Crystal, Space group, Case, Theory, E(ε) − E(0) [meV per atom], Applied uniaxial stress (σ > 0 for tension) [GPa]
chalcopyrite CuAlS2, -, "+3% uniaxial strain along [001], other dimensions held", mBEEF, 3.894, 3.059
CdZn3Se2Te2, R3m, "+2.25% uniaxial strain along [11-20], other dimensions held", DFT (PBEsol), 3.304, 1.752